First-principles data

We ran PBE on Al2AsSb [No. 156] and found that its elastic constant C33 is 121.0 GPa, its elastic constant C44 is 26.18 GPa, its Poisson's ratio (Hill average) is 0.260, its Vickers hardness (empirical estimate) is 4.855 GPa, its longitudinal speed of sound in a polycrystal is 5.050 km/s and its transverse speed of sound in a polycrystal is 2.878 km/s.
We ran PBEsol on Hf2TiMoSi4 [No. 47] and found that its density of states within about 0.2 eV of the Fermi level is 0.610 states/eV per atom.
When SrBeTiPb2 [No. 129] (biaxial ε∥ = +1.5%, (001) plane) is calculated with PBEsol (remark: doubtful), the density of states within about 0.2 eV of the Fermi level is 0.743 states/eV per atom and the largest spin moment on one atom is 0.764 μB.
When LuLaRu6Sn4 [P6/mmm] (at 3 GPa) is calculated with PBEsol, the lattice constant a is 5.621 Å, the lattice constant c is 8.242 Å, the density is 10.27 g/cm³, the mean distance to the nearest neighbour is 2.723 Å and the mean distance from the Sn site to its 6 nearest neighbours is 2.623 Å.
We ran PET-OMat-S (machine-learned potential) on Hf7CN6 [R-3m] (-1% biaxial strain in the (0001) plane) and found that its energy relative to the unstrained cell is 3.287 meV/atom and its mean in-plane stress, positive in tension is -4.490 GPa.
We ran AM05 on lanthanum tantalate [No. 115] and found that its theoretical smallest direct gap is 2.468 eV.
When L12 MnPt3 is calculated with rev-vdW-DF2, the density of states within about 0.2 eV of the Fermi level is 0.804 states/eV per atom, the mean Fermi velocity is 3.925 10⁵ m/s, the spin polarisation near the Fermi level is 24.92 %, the shear modulus (Hill average) is 95.63 GPa, the Young's modulus (Hill average) is 252.3 GPa and the elastic constant C11 is 324.7 GPa.
We ran PBEsol on Sn2CGe [No. 115] and found that its elastic constant C13 is 57.28 GPa, its elastic constant C33 is 122.0 GPa, its elastic constant C44 is 51.53 GPa, its Poisson's ratio (Hill average) is 0.283, its Vickers hardness (empirical estimate) is 6.003 GPa and its longitudinal speed of sound in a polycrystal is 4.613 km/s.
We ran rVV10 on SnReS3Se [No. 156] (P = 0.5 GPa) and found that its volume is 21.8 Å³/atom.
We ran MACE-MPA-0 (machine-learned potential) on InGaAsSb [No. 160] (biaxial ε∥ = +1%, (10-10) plane) and found that its energy relative to the unstrained cell is 1.456 meV/atom and its mean in-plane stress, positive in tension is 0.768 GPa.
We ran PBE+D3(BJ) on NaLiS2 [No. 156] (biaxial ε∥ = +1.5%, (0001) plane) and found that its hole mass (harmonic mean over directions) is 1.297 m_e.
When Cd5SSe4 [No. 160] is calculated with AM05 (remark: doubtful: it includes the strain energy of another functional's geometry), the formation energy is -0.57 eV/atom.
We ran PBE on In3P2As [Imm2] (remark: doubtful) and found that its shear modulus (Hill average) is 27.80 GPa, its Young's modulus (Hill average) is 71.05 GPa, its Poisson's ratio (Hill average) is 0.278, its Vickers hardness (empirical estimate) is 4.198 GPa, its longitudinal speed of sound in a polycrystal is 4.333 km/s and its transverse speed of sound in a polycrystal is 2.404 km/s.
We ran PET-OMAD-S (machine-learned potential) on Au5Ag2 [No. 166] and found that its volume is 16.8 Å³/atom.
When Mn2PI [No. 8] (-1% uniaxial deformation along [100]) is calculated with PBE, the net magnetic moment is 0.00 μB/atom.
When PtNiGe2 [No. 14] (-1.2% uniaxial deformation along [001]) is calculated with PBEsol, the lattice constant a is 7.151 Å, the lattice constant b is 5.951 Å, the lattice constant c is 5.488 Å, the density is 11.35 g/cm³, the mean distance to the nearest neighbour is 2.382 Å and the shortest distance from Ni to its first shell of neighbours is 2.350 Å.